DFT results

CoSnAs6O18 in P1 by r²SCAN => largest spin moment on one atom 2.720 μB